Formula & Symmetry & measured & Method & Result \\
\hline
tetragonal Sr2MgO2Br2 & #139 & - & r²SCAN+rVV10 & calculated density 4.75 g/cm3; energy above the convex hull of competing phases 37 meV atom⁻¹; atomisation energy per atom 4.82 eV per atom \\
CuMo6S8 & R-3 & - & r2SCAN & calculated density 5.52 g/cm3; energy above the convex hull of competing phases 41 meV atom⁻¹; atomisation energy per atom 4.83 eV per atom; total DOS at the Fermi energy 0.56 per eV per atom \\
AgI & P-3m1 & AgI (phase not stated): density 5.614 g/cm³ (specific gravity) & r²SCAN+D4 & calculated density 6.00 g/cm3; energy above the convex hull of competing phases -88 meV atom⁻¹ \\
orthorhombic MnU2O6 & #71 & - & r²SCAN+rVV10 & calculated density 9.44 g/cm3; energy above the convex hull of competing phases 23 meV atom⁻¹; atomisation energy per atom 6.80 eV per atom \\
Rb2CuF4 & P21/c & - & r²SCAN+rVV10 & calculated density 4.16 g/cm3; energy above the convex hull of competing phases 65 meV atom⁻¹; atomisation energy per atom 3.86 eV per atom \\
tetragonal Mg2ZnN2 & #139 & - & r2SCAN & calculated density 3.97 g/cm3; energy above the convex hull of competing phases 14 meV atom⁻¹; atomisation energy per atom 3.50 eV per atom \\
monoclinic Li3In3Sn2Si & #9 & - & r2SCAN & calculated density 4.96 g/cm3; energy above the convex hull of competing phases 19 meV atom⁻¹; atomisation energy per atom 2.83 eV per atom \\
tetragonal SrCu4P2 & #136 & - & r²SCAN+rVV10 & calculated density 6.46 g/cm3; atomisation energy per atom 4.10 eV per atom; total DOS at the Fermi energy 0.189 per eV per atom \\